DFT results

Q: What does HISS give for interstitial H in amorphous InGaZnO4 (cooled at 270 K/ps) (168-atom sample no. 7, Fermi level at the conduction band minimum, against ½H2) (remark: a learned potential made the glass; the activation energy is too high, to judge by measurements)?
A: The E_f + Em (lowest formation energy, long-range migration barrier), q = +1 is 0.67 eV.